Calculated properties

A vacancy on the Ga sublattice (V_Ga) in wurtzite GaN (total spin moment of 3 μB in the 0 charge state and 2 μB in the -1 charge state) was studied in r2SCAN (remark: the spin is unsure; such values missed their lab check), where its lattice relaxation energy in charge state 0, starting from the relaxed structure of charge state -1 equals 0.37 eV, its S_HR in charge state 0, from the geometry of charge state -1 equals 9.2, its ħω_eff, charge state q = 0, along the 0/-1 configuration coordinate equals 30 meV, its lattice relaxation energy in charge state -1, starting from the relaxed structure of charge state 0 equals 0.36 eV, its S_HR in charge state -1, from the geometry of charge state 0 equals 7.9 and its ħω_eff, charge state q = -1, along the 0/-1 configuration coordinate equals 34 meV. Within r2SCAN, a free-standing 4.01 nm thick (111) film of Al3Sc in Pm-3m (17 atomic layers, 300 K, current along [10-1], by projection on atomic spheres) is found to have a layer-resolved ballistic conductance fraction (layer 1 from the top, mixed Al–Sc plane) of 6.9 %, a layer-resolved ballistic conductance fraction (layer 2 from the top, mixed Al–Sc plane) of 6.3 %, a layer-resolved ballistic conductance fraction (layer 3 from the top, mixed Al–Sc plane) of 4.8 %, a layer-resolved ballistic conductance fraction (layer 4 from the top, mixed Al–Sc plane) of 4.9 %, a layer-resolved ballistic conductance fraction (layer 5 from the top, mixed Al–Sc plane) of 5.7 % and a layer-resolved ballistic conductance fraction (layer 6 from the top, mixed Al–Sc plane) of 5.7 %. tBuNH2 adsorbed on bare Ge(100), with buckled dimers (p(2×2)) (molecularly adsorbed at 0.78 per nm²) was studied in rev-vdW-DF2//r2SCAN+rVV10 (remark: the same calculation in r2SCAN+rVV10 missed its lab check), where its adsorption energy (negative if bound) equals -1.25 eV. A Ga atom (bonded to 4 O; 3.68 Å from the defect) at an O vacancy holding two H (charge 0; as two H on metals; the missing O was bonded to 2 In, 1 Ga and 1 Zn; nearest metals Ga at 1.7 Å, Zn at 2.1 Å, In at 2.5 Å, In at 2.8 Å and Ga at 2.9 Å) in underdense amorphous InGaZnO₄ of density 5.53 g/cm³ was studied in r2SCAN (remark: such values missed their lab check; a learned potential made the glass), where its quadrupole interaction constant C_Q of the ⁷¹Ga nucleus equals -7.7 MHz and its EFG asymmetry parameter η equals 0.28.